DFT results

With MACE-MPA-0 (machine-learned potential), we obtain for HfZrTi4N6 [Cm] a heat of formation of -1.75 eV/atom. Calculations on the TaNi$_5$(100) surface [Cmmm, no. 65] (7.2 Å thick) with DFT (PBEsol) yield a surface energy per unit area of 2.77 J/m². With DFT (PBEsol), we obtain for ZrPt$_7$Si$_2$ [I4/mmm, no. 139] a mean atomic volume of 15.5 Å^3/atom. Calculations on a Sr$_\text{Zr}^{0}$ center in Sr$_2$ZrAlO$_6$ [Fm-3m, no. 225] (40 atoms/cell) with hybrid DFT (HSE06) yield a DOS within ~0.4 eV of E$_F$ of 0.439 states/eV per atom. Calculations on a neutral vanadium interstitial in PtV$_2$Se$_6$ [C2/m, no. 12] (27 atoms/cell) with rVV10 (remark: doubtful) yield a DOS within ~0.4 eV of E$_F$ of 0.561 states/eV per atom, a DOS spin polarization near E$_F$ of 20.53 %, a total magnetization of the cell of 5.431 Bohr magnetons and a largest single-site spin moment (m$_{max}$) of 1.680 Bohr magnetons. With DFT (PBEsol), we obtain for RuCu$_2$Al$_6$ [P-3m1, no. 164] (remark: without LO-TO splitting) a highest-frequency Γ mode without LO–TO splitting of 305 cm⁻¹. Calculations on the (11-20) surface of LaAgPb [P63mc] (9.7 Å film) with DFT (PBEsol) yield a work function Φ of 3.54 eV. Calculations on the (010) surface of NbWPd2Si2 [P21/m] (3.7 Å film) with hybrid DFT (HSE06) yield a DOS within ~0.2 eV of E$_F$ of 0.393 states/eV per atom. With DFT (r2SCAN), we obtain for the InGaS$_2$(010) surface [P2$_1$/m, no. 11] (5.5 Å thick) a surface energy per unit area of 0.30 J/m². Calculations on Ba$_8$Ir$_4$AlGa$_3$ [R3m, no. 160] with PET-OMAD-S (machine-learned potential) yield a heat of formation of -0.36 eV/atom. Experimentally, ZnMoO4 (wolframite, P2/c) has a band gap of 3.22 eV. With hybrid DFT (HSE06), we obtain for ZnMoO4 [C2/c] a calculated direct gap E$_g$,dir of 4.218 eV. Calculations on La$_4$Ni$_3$Sb$_8$ [P-4m2, no. 115] with hybrid DFT (HSE06) yield a heat of formation of -0.93 eV/atom. With DFT (PBEsol), we obtain for a v$_\text{Mn}^{0}$ center in ScMn$_4$Al$_8$ [I4/mmm, no. 139] (26-atom simulation cell, with respect to the elemental phases) an energy of formation of 1.84 eV. With DD-r²SCANH, we obtain for a N$_\text{O}$ center (site 2 of 4) in KB$_2$TaO$_6$ [Pmn2$_1$, no. 31] (1 of 24 replaced) (remark: doubtful) a calculated largest spacing between adjacent energy levels near the Fermi level of 4.297 eV. Calculations on a neutral Ge-on-Si antisite (site 8 of 9) in SnGe4Si9 [R3m] (42-atom cell, from the pure elements) with DFT (PBEsol) yield an energy of formation of -0.01 eV. With MACE-MPA-0 (machine-learned potential), we obtain for Cs$_2$Rb$_2$Cd$_4$SbAs$_3$ [I4mm, no. 107] a mean atomic volume of 34.1 Å^3/atom.